First-principles data

- Ge(111) with a full layer of H, one on each top Ge atom, etch step (*Ge)3GeI + I2(g) → (*Ge)2GeI2 + *GeI (I2 breaking the Ge-Ge back bond), 1.25 nm² cell: HSE06-D3(BJ)//r²SCAN+rVV10 with a ωB97M-V cluster correction (remark: not checked against measurements) E_ads of the reactant prior to reaction (more negative = stronger binding) -0.36 eV
- SiO₂(101) (α-cristobalite, 4.9 single silanols/nm²), reaction O-AlEt2* + N2O → O-AlEt(OEt)* + N2 (oxidant's insertion; following O-H* + AlEt3 → O-AlEt2* + C2H6; the grafted Al is bonded to one O and one OH of the surface), 1.63 nm² cell: rev-vdW-DF2//r²SCAN+rVV10 (remark: not checked against measurements) E(pre-reaction complex) − E(surface) − E(gas-phase reactant) -0.23 eV, overall reaction energy ΔE (isolated reactants → isolated products) -3.69 eV, reaction energy at the best site found, after byproduct desorption and relative to the separated reactants -3.79 eV, energy of the adsorbed products relative to the separated reactants, prior to desorption -3.82 eV, desorption energy of the gas-phase product 0.13 eV
- clean (110)-oriented InAs surface, reaction GeH4(g) → GeH3* + H* (dissociative adsorption; GeH3 goes to the In atom and H to the As atom) at two bonded surface atoms (bare In and bare As), 1.57 nm² cell: rev-vdW-DF2//r²SCAN+rVV10 (remark: not checked against measurements) adsorption energy before reaction, E(adsorbed) − E(separated) -0.27 eV, energy of the product relative to the separated reactants -0.07 eV, reaction energy ΔE, separated reactants → product, at the most favorable site found -0.39 eV
- diamond(111), with one H on each top C atom, etch step (*C)3CH + HCl(g) → (*C)3CCl + H2(g) (HCl replacing H), 0.88 nm² cell: HSE06-D3(BJ)//r²SCAN+rVV10 (remark: not checked against measurements) E_ads = E(surface + reactant) − E(surface) − E(reactant) -0.16 eV, overall reaction energy (isolated reactants to isolated products) 0.68 eV, ΔE (separated reactants → adsorbed products) 0.62 eV, desorption energy of the gas-phase product 0.06 eV
- (110)-oriented silicon in which every top surface atom carries one H atom, etch step Br2(g) → Br (held as an anion, near the surface but with no covalent bond to it) + Br (on a further Si and its neighbour Si), with the surface's Si-Si parted (the first reaction of Br2 near the Si-Si chain bond of (*Si)(*SiH)2SiBr), 1.25 nm² cell: RPBE//r²SCAN+rVV10 (remark: not checked against measurements) E_ads = E(surface + reactant) − E(surface) − E(reactant) -0.01 eV, E(product) − E(separated reactants) 1.01 eV
- adsorbate-free zinc-blende ZnS(110) surface, etch step *Zn + *SH + HBr(g) → *Zn-Br + H2S(g) (HBr turning SH into H2S; once the site has reacted with 1 HBr), 1.22 nm² cell: ωB97M-V//r²SCAN+rVV10 (remark: not checked against measurements) E_ads of the reactant prior to reaction (more negative = stronger binding) -0.45 eV, overall reaction energy, separated reactants to separated products -0.30 eV, ΔE_rxn (separated reactants → adsorbed products, before desorption) -1.26 eV, product desorption energy 0.96 eV
- hydroxylated monoclinic HfO₂(-111) with 2.3 terminal and 2.3 bridging OH/nm², reaction O-ZnEt* + H2O → O-Zn(OH)* + C2H6 (co-reactant's ligand exchange; following O-H* + ZnEt2 → O-ZnEt* + C2H6; the grafted Zn is bonded to one O and one OH of the surface), 1.31 nm² cell: RPBE//r²SCAN+rVV10 (remark: not checked against measurements) adsorption energy before reaction, E(adsorbed) − E(separated) -0.69 eV, reaction energy ΔE, separated reactants → separated products -1.05 eV, ΔE_rxn from the separated reactants to the adsorbed products, prior to desorption -0.92 eV, desorption energy of the gaseous product -0.13 eV
- Ge(001)-2x1:H, reaction Ge2H6(g) + H* → GeH3* + GeH4(g) (exchange with a surface group; the molecule's Ge atom gives one of its own H atoms to the leaving group, and takes the surface's) at a surface Sn atom next to Ge, 2.56 nm² cell: HSE06-D3(BJ)//r²SCAN+rVV10 (remark: not checked against measurements) adsorption energy before reaction, E(adsorbed) − E(separated) -0.54 eV, E(separated products, best site found) − E(separated reactants) -0.47 eV
- a-Si₃N₄ (NH₂ areal density = 4.3 nm⁻², NH areal density = 4.3 nm⁻²), etch step (*N)3SiF + HCl(g) → (*N)2SiClF + *NH (HCl breaking the Si-N back bond), at the Si that starts bonded to F at 1.61, N at 1.74, N at 1.74 and N at 1.75 Å, whose 1.74 Å bond breaks, 1.16 nm² cell: r²SCAN+rVV10 (remark: not checked against measurements; a proton is already shared or passed in the adsorbed state; one patch of a glass that a learned potential made; one site of one small amorphous model; the surface is metastable, as it has a lower form) E_ads = E(surface + reactant) − E(surface) − E(reactant) -1.08 eV
- bare monoclinic WO3(001), reaction H2O → OH* + H* (dissociative adsorption), 1.08 nm² cell: HSE06-D3(BJ)//r²SCAN+rVV10 (remark: not checked against measurements) adsorption energy before reaction, E(adsorbed) − E(separated) -1.01 eV, energy of the product relative to the separated reactants 0.33 eV, reaction energy ΔE, separated reactants → product, at the most favorable site found 0.00 eV
- H/Si₀.₅Ge₀.₅(100)-(2×1) at a coverage of one H on each dimer atom, etch step (*Ge)(*Si)(*SiH)GeH + H2O(g) → (*Ge)(*Si)GeH(OH) + *SiH2 (H2O breaking the Ge-Si dimer bond), at the Ge that starts bonded to H at 1.54, Si at 2.40, Si at 2.46 and Ge at 2.44 Å, whose 2.46 Å bond breaks, 1.22 nm² cell: r²SCAN+rVV10 (remark: not checked against measurements; one random arrangement of the alloy) E_ads = E(surface + reactant) − E(surface) − E(reactant) -0.26 eV, E(product) − E(separated reactants) -0.08 eV
- clean GaAs(110) under +1.5% biaxial strain, reaction Ga(CH3)3(g) → Ga(CH3)2* + CH3* (dissociative adsorption; Ga(CH3)2 goes to the As atom and CH3 to the Ga atom) at two bonded surface atoms (bare Ga and bare As), 1.39 nm² cell: r²SCAN+rVV10 (remark: not checked against measurements) adsorption energy before reaction, E(adsorbed) − E(separated) -0.98 eV, energy of the product relative to the separated reactants -1.44 eV
- bare Nb(110) surface, reaction NH3 → NH2* + H* (dissociative adsorption), 1.23 nm² cell: RPBE//r²SCAN+rVV10 (remark: not checked against measurements) adsorption energy before reaction, E(adsorbed) − E(separated) -0.60 eV, energy of the product relative to the separated reactants -1.57 eV
- H-covered 4H-SiC(11-20), reaction SiH2Cl2(g) + H* → SiH2Cl* + HCl(g) (exchange with a surface group; the molecule's Si atom gives one of its own H atoms to the leaving group, and takes the surface's) at a surface Si atom, 1.07 nm² cell: HSE06-D3(BJ)//r²SCAN+rVV10 with a ωB97M-V cluster correction (remark: not checked against measurements) E(pre-reaction complex) − E(surface) − E(gas-phase reactant) -0.39 eV, overall reaction energy ΔE (isolated reactants → isolated products) 0.84 eV, energy of the adsorbed products relative to the separated reactants, prior to desorption 0.58 eV, desorption energy of the gas-phase product 0.26 eV
- (100) surface of LiF, ligand transfer F* + Si(CH3)3(OCH3) → OCH3* + SiF(CH3)3, which hands OCH3 to a top Li atom (originally bonded to 5 F), 1.18 nm² cell: HSE06-D3(BJ)//r²SCAN+rVV10 (remark: not checked against measurements) E_ads of the reactant prior to reaction (more negative = stronger binding) -0.77 eV, reaction energy ΔE = E(separated products) − E(separated reactants), lowest-energy surface structure found 0.38 eV
- hydroxylated wurtzite ZnO(10-10), with 3.0 terminal OH, 3.0 bridging OH and 3.0 H2O per nm², reaction O-H* + ZrCp(NMe2)3 → O-Zr(C5H5)(NMe2)2* + HNMe2 (first ligand exchange), 1.34 nm² cell: r²SCAN+rVV10 (remark: not checked against measurements) adsorption energy before reaction, E(adsorbed) − E(separated) -1.02 eV, reaction energy ΔE, separated reactants → separated products -1.73 eV, ΔE_rxn from the separated reactants to the adsorbed products, prior to desorption -1.98 eV, desorption energy of the gaseous product 0.25 eV
- (001) surface of monoclinic ZrO₂, hydroxylated with 7.5 bridging OH per nm², reaction O-H* + WF6 → O-WF5* + HF (first ligand exchange), 1.07 nm² cell: HSE06-D3(BJ)//r²SCAN+rVV10 (remark: not checked against measurements) E(pre-reaction complex) − E(surface) − E(gas-phase reactant) -1.54 eV, overall reaction energy ΔE (isolated reactants → isolated products) -1.43 eV, energy of the adsorbed products relative to the separated reactants, prior to desorption -2.07 eV, desorption energy of the gas-phase product 0.64 eV
- 5-coordinate surface site on α-AlF₃(01-12), ligand transfer F* + Zn(C2H5)2 → C2H5* + ZnF(C2H5), which hands C2H5 to a top Al atom (originally bonded to 5 F), 1.92 nm² cell: r²SCAN+rVV10 (remark: not checked against measurements) E_ads of the reactant prior to reaction (more negative = stronger binding) -1.43 eV, ΔE_rxn (separated reactants → adsorbed products, before desorption) -0.80 eV, reaction energy ΔE = E(separated products) − E(separated reactants), lowest-energy surface structure found 1.30 eV
- β-ZrF4(-111), ligand transfer F* + GaCl3 → Cl* + GaFCl2, which hands Cl to a top Zr atom (originally bonded to 6 F), 1.80 nm² cell: r²SCAN+rVV10 (remark: not checked against measurements) E_ads of the reactant prior to reaction (more negative = stronger binding) -1.18 eV, overall reaction energy, separated reactants to separated products 0.62 eV, ΔE_rxn (separated reactants → adsorbed products, before desorption) -0.67 eV, product desorption energy 1.29 eV